DFT results

1. reaction Ru(C2H5)Cp(CO)2* → Ru(C2H4)Cp(CO)2* + H* on Ru(10-15) precovered with 11.8 H per nm², A = 1.69 nm²: harmonic transition-state theory on RPBE//rev-vdW-DF2 (remark: the barrier may be too high, as the path starts above the reactants' lowest state; may be too fast, as any rise to the separated fragments isn't counted; the reactant is unbound in this method, so this means little) log10 of the forward rate constant in s⁻¹ at 200 °C -2.3, log10 of the forward rate constant in s⁻¹ at 300 °C 0.2, log10 of the forward rate constant in s⁻¹ at 400 °C 2.0
2. the reaction Rh(C2H4)2(acac)* → Rh(C2H4)2* + acac* on Rh(211) precovered with 11.2 B per nm², 1.78 nm² cell, acac: acetylacetonate: harmonic transition-state theory on rev-vdW-DF2 (remark: this method missed its lab check on clean surfaces' barriers; may be too fast, as any rise to the separated fragments isn't counted) log10 of the forward rate constant in s⁻¹ at 200 °C 10.0, log10 of the forward rate constant in s⁻¹ at 300 °C 10.6, log10 of the forward rate constant in s⁻¹ at 400 °C 11.0